Computed values

[r2SCAN on HSE06 geometries] GaN, Mn_Ga–Zn_Ga complex, charge +1, spin 1, about Cs symmetry, nucleus: Ga with 4 N at 1.90 to 2.04 Å, 3.22 Å from the atom with the most spin, mean of 2 alike: quadrupole coupling eQVzz/h of ⁶⁹Ga = 26.9 MHz, net spin on the atom (in its Voronoi cell) = 0.009 electrons